Simulation summary

orthorhombic Ge2 Ni1 Pd1 [Pmc2_1, No. 26], uniaxially strained by -0.75% along [010] / DFT (PBEsol) / distance from Ge to its farthest first-shell neighbor 2.877 angstrom / mean strain normal to the load axis 0.278 %
monoclinic Ge3 N8 Si3 [C2, No. 5], under biaxial strain of +4.5% in the (100) plane / DFT (PBEsol) / distance from Ge to its farthest first-shell neighbor 1.890 angstrom / out-of-plane strain ε⊥ for the (100) orientation -4.929 %
orthorhombic Ge2 Ti1 V1 [Pmmm, No. 47], pressure: 3 GPa / DFT (PBEsol) / distance from Ge to its farthest first-shell neighbor 2.906 angstrom / volume change -2.025 %
monoclinic Ge1 Si3 [C2/m, No. 12], uniaxially strained by +0.75% along [100] / DFT (PBE) / distance from Ge to its farthest first-shell neighbor 2.451 angstrom / mean strain normal to the load axis -0.127 %
Si4GeSn3 [Cmm2], -0.8% biaxial strain in the (001) plane / DFT (r2SCAN) / distance from Ge to its farthest first-shell neighbor 2.629 angstrom / out-of-plane strain ε⊥ for the (001) orientation 0.635 %
orthorhombic Ge1 Si1 [Pmma, No. 51], under biaxial strain of -3% in the (100) plane / DFT (PBEsol) / distance from Ge to its farthest first-shell neighbor 2.415 angstrom / out-of-plane strain ε⊥ for the (100) orientation 1.917 %
orthorhombic Ge4 Si1 [Imma, No. 74] / DFT (PBEsol) / distance from Ge to its farthest first-shell neighbor 2.451 angstrom
orthorhombic Ge1 Pt2 Si1 [Pmc2_1, No. 26], under biaxial strain of +1% in the (001) plane / DFT (PBEsol) / distance from Ge to its farthest first-shell neighbor 2.955 angstrom / out-of-plane strain ε⊥ for the (001) orientation -1.111 %
triclinic Ge3 N16 Si6 Sn3 [P1, No. 1] / DFT (r2SCAN) / distance from Ge to its farthest first-shell neighbor 1.938 angstrom
monoclinic Ge1 N8 Si5 [Pm, No. 6], uniaxially strained by -1% along [010] / DFT (PBE) / distance from Ge to its farthest first-shell neighbor 1.845 angstrom / mean strain normal to the load axis 0.181 %
triclinic Ge1 In1 O7 Si1 Y1 [P1, No. 1] / DFT (PBE) / distance from Ge to its farthest first-shell neighbor 1.774 angstrom
W5Ge3Si7 [Fmm2], +1% uniaxial strain along [100] / DFT (PBE) / distance from Ge to its farthest first-shell neighbor 2.714 angstrom / mean strain normal to the load axis -0.136 %
thortveitite-type In2Ge2O7 [C2/m], at 15 GPa / DFT (PBEsol) / distance from Ge to its farthest first-shell neighbor 1.740 angstrom / volume change -9.925 %
monoclinic Ge4 Ni1 Pd1 Pt2 [Pm, No. 6], pressure: 4.5 GPa / DFT (PBE) / distance from Ge to its farthest first-shell neighbor 2.890 angstrom / volume change -3.027 %
monoclinic Ge1 Ni8 Si7 [Pm, No. 6], under biaxial strain of +2% in the (100) plane / DFT (PBEsol) / distance from Ge to its farthest first-shell neighbor 2.773 angstrom / out-of-plane strain ε⊥ for the (100) orientation -2.064 %
monoclinic Bi2 Ge2 Te5 [Cm, No. 8], under biaxial strain of -1.6% in the (001) plane / DFT (PBEsol) / distance from Ge to its farthest first-shell neighbor 3.259 angstrom / out-of-plane strain ε⊥ for the (001) orientation 0.827 %
orthorhombic Ge1 Sc2 Se2 Te2 [Imm2, No. 44], pressure: 4 GPa / DFT (PBE) / distance from Ge to its farthest first-shell neighbor 3.038 angstrom / volume change -6.689 %
orthorhombic Ge3 Pt2 [Pnma, No. 62], uniaxially strained by +0.8% along [001] / DFT (r2SCAN) / distance from Ge to its farthest first-shell neighbor 2.632 angstrom / mean strain normal to the load axis -0.308 %
monoclinic Ge2 S1 Te1 [Cm, No. 8], uniaxially strained by -1.5% along [010] / DFT (PBEsol) / distance from Ge to its farthest first-shell neighbor 3.103 angstrom / mean strain normal to the load axis 0.498 %
SnGe3O8 [Cmmm], +2.4% uniaxial strain along [010] / DFT (PBEsol) / distance from Ge to its farthest first-shell neighbor 2.021 angstrom / mean strain normal to the load axis -0.194 %
orthorhombic GeS [Pnma, No. 62], under biaxial strain of +2.4% in the (100) plane / rev-vdW-DF2 / distance from Ge to its farthest first-shell neighbor 2.488 angstrom / out-of-plane strain ε⊥ for the (100) orientation -1.110 %
Si5GeP8 [Pm], -1.5% biaxial strain in the (010) plane / DFT (PBE) / distance from Ge to its farthest first-shell neighbor 2.410 angstrom / out-of-plane strain ε⊥ for the (010) orientation 0.491 %
Mg3GeO4 [Cm], +3% biaxial strain in the (010) plane / rev-vdW-DF2 / distance from Ge to its farthest first-shell neighbor 1.902 angstrom / out-of-plane strain ε⊥ for the (010) orientation -1.203 %
monoclinic Ge3 Ni5 [C2/c, No. 15], pressure: 10 GPa / DFT (PBEsol) / distance from Ge to its farthest first-shell neighbor 2.661 angstrom / volume change -4.746 %